Calculated properties

* pyrite-type MnTe2 (space group No. 205): PBE0 (remark: in its own antiferromagnetic order) magnetic moment 0.00 μB per atom
* tetragonal GdRh2Si2 (space group No. 139): HSE06 (remark: in its own antiferromagnetic order) magnetic moment 0.00 μB per atom
* full-Heusler Pd2HfIn: LAK magnetic moment 0.00 μB per atom
* rhombohedral VCl3 (space group No. 148): r2SCAN magnetic moment 0.50 μB per atom
* orthorhombic perovskite NaOsO3: PBE+D3 (remark: in its own antiferromagnetic order) magnetic moment 0.00 μB per atom
* orthorhombic EuMnO3 (space group No. 62): BLYP magnetic moment 0.60 μB per atom
* perovskite RbMnF3 (space group Pm-3m): B3LYP (remark: in its own antiferromagnetic order) magnetic moment 0.00 μB per atom
* Ti3SiC2 MAX phase: revPBE+D3 magnetic moment 0.00 μB per atom
* magnesiochromite (MgCr2O4): PBE0 (remark: in its own antiferromagnetic order) magnetic moment 0.00 μB per atom
* scheelite-type EuWO4: r2SCAN+rVV10 magnetic moment 1.17 μB per atom
* half-Heusler MnNiSb (space group F-43m): B3LYP magnetic moment 1.36 μB per atom; vs measured: saturation moment per atom 1.28 μB (C1b)
* monoclinic KEuSiS4 (space group No. 4): r2SCANh magnetic moment 0.86 μB per atom
* cubic FeGe: revTPSS magnetic moment 0.52 μB per atom; vs measured: saturation moment per atom 0.5 μB (B20, bulk, field-saturated helimagnet)
* NaCeP2Se6 (space group P21/c): LDA magnetic moment 0.10 μB per atom
* rhombohedral Ba3Cr2O8 (space group No. 166): PBE0 (remark: in its own antiferromagnetic order) magnetic moment 0.00 μB per atom
* ε-FeSi (space group No. 198): rev-vdW-DF2 magnetic moment 0.00 μB per atom; vs measured: FeSi (phase not stated): saturation moment per atom 0.1 μB (5 K, disordered alloy, per Fe atom, magnetisation measurements)